Simulation summary

DFT-PBEsol gives a neutral missing nitrogen atom (site 3 of 3) in ordered Ta0.125Nb0.875N [Fmm2] (32 atoms/cell) (remark: doubtful) a mean density of states in a window of roughly ±0.4 eV centred on EF of 0.255 states/eV per atom. LAK gives Fe9 Gd1 Y2 [R3m] a mean density of states in a window of roughly ±0.4 eV centred on EF of 0.727 states/eV per atom, a spin polarization ratio near the Fermi energy of -58.03 % and a maximum site-projected spin moment of 6.327 Bohr magnetons. GFN1-xTB (tight binding) gives Nb2S3Se [P3m1] a mean density of states in a window of roughly ±0.4 eV centred on EF of 1.020 states/eV per atom. DFT (LDA) predicts that P substituting for S (next to 2 Nb and 1 Ti) in TiNbS4 [Cmmm] (1 in 16) has a mean density of states in a window of roughly ±0.4 eV centred on EF of 0.417 states/eV per atom. r2SCAN+rVV10 predicts that a neutral missing molybdenum atom in ordered Mo0.5W0.5Si2 [Cmmm] (36 atoms/cell) has a mean density of states in a window of roughly ±0.4 eV centred on EF of 0.104 states/eV per atom. SCAN gives ZrTa2Si6 [C222] a mean density of states in a window of roughly ±0.4 eV centred on EF of 0.242 states/eV per atom. DFT (LDA) gives Mo1 Se4 Ta1 [P-6m2] a mean density of states in a window of roughly ±0.4 eV centred on EF of 0.372 states/eV per atom. DFT (LDA) gives a neutral carbon-on-silicon antisite defect (next to 3 C) in C3 Si5 [P1] (32 atoms/cell) a mean density of states in a window of roughly ±0.4 eV centred on EF of 0.114 states/eV per atom. DFT-PBE gives Al2 Mg1 [P-3m1] (remark: doubtful) a mean density of states in a window of roughly ±0.4 eV centred on EF of 0.371 states/eV per atom. DFT-r2SCAN predicts that selenium replacing sulfur (next to 2 Hf and 2 Te) in a sheet of ordered HfTe1.5S1.5 (8.33% Se substitution) (remark: doubtful: this method may have relaxed the cell to another structure than the given one) has a mean density of states in a window of roughly ±0.4 eV centred on EF of 0.117 states/eV per atom. DFT-PBEsol predicts that C1 N1 Ta1 W1 [Cm] has a mean density of states in a window of roughly ±0.4 eV centred on EF of 0.107 states/eV per atom and a mixing energy relative to TaWN2 and TaWC2 in the Pmm2 structure of -179.4 meV per atom. DFT-PBEsol predicts that a neutral Hf vacancy (site 4 of 4) in Hf4TiCN4 [Cm] (30-atom cell) (remark: doubtful: the average over energy may be far from the value at the Fermi level itself, and can even change the other way) has a mean density of states in a window of roughly ±0.4 eV centred on EF of 0.264 states/eV per atom. DFT-r2SCAN gives tetragonal ZrAl3 (remark: doubtful) a mean density of states in a window of roughly ±0.4 eV centred on EF of 0.233 states/eV per atom. revPBE gives tantalum replacing zirconium in ordered Hf0.2Zr0.4Ti0.4N [C2/m] (25% Ta substitution) a mean density of states in a window of roughly ±0.4 eV centred on EF of 0.380 states/eV per atom. DFT-PBE gives a neutral missing boron atom in B2 Mn1 [P6/mmm] (24 atoms/cell) (remark: not the ground state) a mean density of states in a window of roughly ±0.4 eV centred on EF of 0.400 states/eV per atom, a spin polarization ratio near the Fermi energy of -1.97 %, a cell spin magnetic moment of 14.13 Bohr magnetons and a maximum site-projected spin moment of 1.836 Bohr magnetons. DFT (LDA) gives tin replacing titanium (site 1 of 4) in C1 N1 Ti2 [Cmmm] (12.5% Sn substitution) a mean density of states in a window of roughly ±0.4 eV centred on EF of 0.320 states/eV per atom. DFT-PBE gives a neutral missing hafnium atom in C1 Hf2 N1 [R-3m] (28 atoms/cell) a mean density of states in a window of roughly ±0.4 eV centred on EF of 0.154 states/eV per atom. DFT-PBE predicts that rock-salt LaSb has a mean density of states in a window of roughly ±0.4 eV centred on EF of 0.185 states/eV per atom. revTPSS predicts that Al2 Cu4 Pt1 [R3m] (remark: doubtful: the cell isn't fully relaxed) has a mean density of states in a window of roughly ±0.4 eV centred on EF of 0.340 states/eV per atom. DFT-r2SCAN predicts that a neutral missing antimony atom in breithauptite (NiSb) [P6_3/mmc] (48 atoms/cell) has a mean density of states in a window of roughly ±0.4 eV centred on EF of 0.535 states/eV per atom. DFT (LDA) predicts that Ti substituting for Sc in L12 ScAl3 [Pm-3m] (25% Ti) has a mean density of states in a window of roughly ±0.4 eV centred on EF of 0.320 states/eV per atom. DFT-PBE predicts that a neutral missing nitrogen atom (site 6 of 7) in C1 Hf7 N7 Zr1 [P1] (32 atoms/cell) has a mean density of states in a window of roughly ±0.4 eV centred on EF of 0.252 states/eV per atom. DFT-PBEsol gives antimony replacing germanium in ordered PbGe0.5Sn0.5 [R3m] (25% Sb substitution) a mean density of states in a window of roughly ±0.4 eV centred on EF of 0.269 states/eV per atom. DFT-PBEsol predicts that In substituting for Au (site 3 of 3) in Au3Zn [Cmce] (8.33% In) has a mean density of states in a window of roughly ±0.4 eV centred on EF of 0.289 states/eV per atom.